compound; symmetry; system; expt.; functional; remark; result
W2Ta2S3Te3Se2; P3m1; Bi_Ta (6-fold site), doped with 12.5% bismuth; -; rVV10; -; "cell length a 3.464 Å; c 26.82 Å; average nearest-neighbor distance at the 6-coordinate dopant site 2.963 Å; relative change in mean atomic volume 1.636 %"
Ti2CN; R-3m; -; -; GGA-PBEsol; -; near-Fermi-level density of states (DOS, window half-width ≈ 0.4 eV) 0.305 states/eV per atom
AlVC2; R3m; Al_i×, 28-atom cell, μ_i = μ_i(pure element); -; MACE-MPA-0 (machine-learned potential); -; ΔE_f -0.62 eV
In2GaAl2P5(11-20) slab; R3m; d_slab = 6.0 Å; -; GGA-PBE; -; E_vac − E_VBM 5.48 eV
ordered Sn0.125Si0.375Ge0.5; P-43m; Si_i×, 32-atom cell, μ_i = μ_i(pure element); -; GGA-PBEsol; -; ΔE_f 3.26 eV
TiMo2Si6(001) slab; C222; d_slab = 6.5 Å; -; GGA-PBE; -; near-Fermi-level density of states (DOS, window half-width ≈ 0.2 eV) 0.552 states/eV per atom
InS; -; Sb_S in a sheet, doped with 25% antimony; -; PBE+D4; doubtful; work function φ 6.15 eV
CdZn2O3; P3m1; -; -; GGA-PBE; -; volume 13.8 Å^3/atom
InGaO3; R32; V_In×, 40-atom cell, μ_i = μ_i(pure element); -; rVV10; doubtful: it includes the strain energy of another functional's geometry; ΔE_f 7.51 eV
hcp Au(0001) slab; -; d_slab = 7.2 Å; Au (fcc, Fm-3m): mean surface energy = 1.4 J/m²; PET-OMat-S (machine-learned potential); -; surface energy per unit area 0.63 J/m2
tetragonal PbTiO3; -; Sb_Ti, biaxial ε_∥ = +2% on (001), doping level 1/8; -; HSEsol; doubtful; net magnetic moment of the simulation cell (spin only) 1 μ_B
C49 HfSi2(100) slab; -; d_slab = 3.7 Å; HfSi2 (Cmcm): work function = 4.51 eV (298 K); r²SCAN; -; work function φ 4.53 eV